DFT results

DD-PBE0 on HSE06 geometries run on rutile tin(IV) oxide, Ni at the Sn position, charge -2, spin 1, about D2h symmetry, nucleus: Ni with 6 O at 2.08 to 2.09 Å, part of the defect and with the most spin (remark: transition-metal guests' couplings missed their lab check; much of the isotropic part may be the PAW potential's error; the orbital term is left out, and may be large) finished: isotropic component of the nickel-61 hyperfine tensor = 73.2 MHz
hybrid DFT (HSE06) run on sinoite (disilicon dinitride oxide), Ni at the Si position, charge -2, spin 1, about C1 symmetry, nucleus: Ni with 1 O at 1.88 Å and 3 N at 1.93 to 1.96 Å, part of the defect and with the most spin (remark: transition-metal guests' couplings missed their lab check; much of the isotropic part may be the PAW potential's error; the orbital term is left out, and may be large) finished: isotropic component of the nickel-61 hyperfine tensor = 47.4 MHz